Within PET-OMat-S (machine-learned potential), a Mo atom occupying a Fe lattice site (next to 12 Ni) in Fe3 Mn1 Ni8 (F222, orthorhombic) (1 in 9) is found to have a substitutional energy of 0.16 eV.
As substituting for Sb (5-fold site) in a sheet of InSb2S4F (1 in 8) was studied in r2SCAN+D3(BJ)-ATM, where its substitutional energy equals 0.33 eV.
A Se atom occupying a S lattice site (site 3 of 7) in Hf2 S7 Te1 Zr2 (Pm, monoclinic) (1 in 14) was studied in DFT (LDA) (remark: doubtful: it includes the strain energy of another functional's geometry), where its substitutional energy equals 0.59 eV.
Within PET-OMAD-S (machine-learned potential), a Mg atom occupying a Zn lattice site (site 2 of 2) in Cd1 Hg3 S6 Zn2 (P3m1, trigonal) (1 in 6) is found to have a substitutional energy of -1.36 eV.